Calculated properties

thermal ALD of MoSi2 on Mo/Si-terminated tetragonal MoSi2(110) from MoCl5, then SiH3CH3, doses: 10 Pa for 2 s then 100 Pa for 10 s, with 5 s purges by a mean-field microkinetic model on optB88-vdW//rev-vdW-DF2 (worse than guessing on published processes) (remark: this model missed its lab check; some by-products' volatility is assumed; saturation is unsure, as dense layers rebuild the surface; no growth of MoSi2, with solid C favoured; that may be false, as this functional puts deposition too far uphill) -> net GPC (Mo, 100 °C) 0.00 atoms/nm², net GPC (Si, 100 °C) 0.00 atoms/nm², net GPC (Mo, 200 °C) 0.00 atoms/nm², net GPC (Si, 200 °C) 0.00 atoms/nm²